First-principles data

Crystal, Space group, System, Functional, Remark, Result, measured
Pb₄SnSe₅, I4/mmm, -, GGA-PBE, doubtful: it includes the strain energy of another functional's geometry, ΔEf -0.5 eV per atom, -
CoNiCu₂ (1 0 0), I4̄m2, 3.5 Å film, EAM (force field), -, specific surface energy 1.8 J/m², -
LaYV2O8, I-4m2, "(100) surface, 10.9 Å film", GGA-PBE, -, calculated VBM–CBM gap 2.8 eV, -
MgZnF4, Cmmm, "(100) surface, 10.1 Å film", PBE0@PBE, -, ionization potential 11.1 eV, -
HfTi₃O₈, P4̄m2, "niobium incorporated on the titanium sublattice (site 2 of 2), 8.33% Nb", vdW-DF-C09, doubtful, net spin magnetization integrated over the cell 0.316 μ_B; highest spin magnetic moment among all atomic sites 0.061 μ_B, -
chalcopyrite CdGeP2, I-42d, "(110) surface, 8.1 Å film", GGA-PBEsol, -, specific surface energy 0.7 J/m², -
TaWS₄, Pm, -, rev-vdW-DF2, -, volume 18 Å^3/atom, -
LiZn₃, P6₃/mmc, "silver incorporated on the zinc sublattice, 16.7% Ag", LAK, -, DOS near EF (about ±0.4 eV) 0.256 states/eV per atom, -
ZrTiSi₂, P2₁/m, -, PET-MAD-S 1.6 (machine-learned potential), -, bulk modulus K 134 GPa, -
WSnTe₃Se, C2/m, -, optB88-vdW, -, volume 33 Å^3/atom, -
Hf₃Ru₃As₂P, P3, "antimony incorporated on the arsenic sublattice (next to 3 Hf and 6 Ru), 1 in 6", GGA-PBE, doubtful: it includes the strain energy of another functional's geometry, substitution energy 1.1 eV, -
Zr₂GeSiO₈, Cmm2, "neutral oxygen monovacancy (site 4 of 4), 24-atom cell, from the pure elements", DFT-LDA, doubtful: it includes the strain energy of another functional's geometry, defect formation enthalpy ΔHf 5.0 eV, -
Cs2PbO3, Cmcm, "N substituting for O (3-fold site), 8.33% N", GGA-PBEsol, doubtful, highest spin magnetic moment among all atomic sites 0.596 μ_B, -
Co₂AgCu₄ (1 0 0), C2/m, 15.8 Å film, GGA-PBE, -, net spin moment 0.5 μB per atom, -
InAlSb₂, P4̄m2, "neutral antisite antimony on the aluminum sublattice, under +1% of biaxial strain in the (001) plane, 32-atom cell, from the pure elements", PET-OMat-S (machine-learned potential), -, defect formation enthalpy ΔHf 1.4 eV, -
MgLiSn (1 1 0), F4̄3m, 4.5 Å film, GGA-PBE, -, DOS near EF (about ±0.2 eV) 0.802 states/eV per atom, -
HfZrO₃S, Pmm2, "neutral native zirconium interstitial, 24-atom cell", GGA-PBE, -, net spin magnetization integrated over the cell 0.024 μ_B; highest spin magnetic moment among all atomic sites 0.008 μ_B, -
In₂CTe (112̄0), R3m, 8.0 Å film, HSE06 hybrid DFT, -, CBM depth below vacuum 4.1 eV, -
In₂AlPSb₂ (0 1 0), Imm2, 8.8 Å film, GGA-PBEsol, -, ionization potential 4.6 eV, -
V₂ZnAl (1 1 0), P4/mmm, 9.1 Å film, CHGNet 0.3.0 (machine-learned potential), -, specific surface energy 1.2 J/m², -
alpha-NaFeO2-type potassium bismuth sulfide (112̄0), -, 8.3 Å film, GGA-PBEsol, -, ionization potential 4.4 eV, -
B3 zinc(II) oxide (1 1 0), -, 6.4 Å film, GGA-PBEsol, -, ionization potential 6.0 eV, ZnO (P63mc): ionisation energy 7.82 eV (photothreshold)
BaMgSi, P4/nmm, -, r2SCAN meta-GGA, -, lattice constant a 4.644 Å; unit cell dimension c 7.856 Å; calculated density 3.718 g/cc; mean nearest-neighbor separation 3.027 Å; minimum nearest-neighbour distance 2.813 Å, "a = 4.61, c = 7.87 Å (anti-PbFCl type), density 3.76 g/cm³ (anti-PbFCl type, from cell volume, X-ray)"
MoP (molybdenum phosphide), P6̄m2, "(112̄0)-oriented surface, 8.0 Å film", GGA-PBEsol, -, mean nearest-neighbor separation 2.401 Å; film thickness (nucleus to nucleus) 6.658 Å; minimum nearest-neighbour distance 2.370 Å, -
Sn₂S₃Te, Ima2, "chlorine incorporated on the sulfur sublattice (site 2 of 2), 8.33% Cl", GGA-PBE, -, calculated energy gap between occupied and unoccupied states 0.000 eV, -
monoclinic hafnium dioxide (0 0 1), P2₁/c, 5.3 Å film, r2SCAN meta-GGA, doubtful: a label or description may not fit the structure that was computed, CBM depth below vacuum 2.7 eV, HfO2 (phase not stated): electron affinity 2.7 eV
theta-tantalum mononitride (112̄0), P6̄m2, 7.4 Å film, GGA-PBE, -, mean nearest-neighbor separation 2.150 Å; film thickness (nucleus to nucleus) 5.716 Å; minimum nearest-neighbour distance 2.062 Å, -
zinc blende cuprous chloride (1 1 0), -, 5.6 Å film, DFT-LDA, -, CBM depth below vacuum 4.1 eV, -
Ga₅Al₃N₃Sb₃As₂, P3m1, -, DFT-LDA, -, calculated density 5.272 g/cc; mean nearest-neighbor separation 2.199 Å; lattice constant a 3.760 Å; unit cell dimension c 25.39 Å; mean interatomic distance between arsenic and its 4 nearest neighbouring atoms 2.381 Å; mean interatomic distance between antimony and its 4 nearest neighbouring atoms 2.561 Å, -
Ta₃MoGe₄Si₄, I4mm, -, GGA-PBE, -, ΔEf -0.3 eV per atom, -
Hf₂Ti₂NbN₅, R3m, "zirconium incorporated on the hafnium sublattice (site 1 of 2), 16.7% Zr", DFT-LDA, -, DOS near EF (about ±0.4 eV) 0.376 states/eV per atom, -
Bi₄Sb₂Te₉, -, freestanding sheet, GGA-PBEsol, -, ionization potential 5.2 eV, -